Cs2TiCl4Br2 in Imm2 by GGA-PBEsol => atomic volume 30.8 Å^3/atom